DFT results

Within DFT-r2SCAN, Pd5InSe2 [I4/mmm] is found to have an electrical resistivity due to phonon scattering at 300 K in the direction of highest conductivity (r²SCAN plus any spin-orbit coupling correction) of 41.60 μΩ-cm.